First-principles data

1. clean copper (111) surface, ordered monolayer of the phosphonic acid C12H24F3O3P (R-PO(OH)2 → RPO3H* + ½ H2, R = 12,12,12-trifluorododecyl), molecules packed at 3.64 per nm², 1 to a cell: rev-vdW-DF2 (remark: this kind of calculation missed its lab check) molecular layer thickness, taken as the vertical distance from the uncoated surface's top atom to the layer's top atom, H not counted 13.7 Å
2. clean AlN(101̄0) surface, ordered monolayer of the thiol C18H38S (R-SH → RS* + H*, R = octadecyl, H* on a surface anion), molecules packed at 4.32 per nm², 2 to a cell: rev-vdW-DF2 (remark: this kind of calculation missed its lab check) molecular layer thickness, taken as the vertical distance from the uncoated surface's top atom to the layer's top atom, H not counted 19.7 Å